TeSe₅ (P2, No. 3) / PBE+D3(BJ) / energy relative to the C2 order with 33% unlike pairs -6.783 meV/atom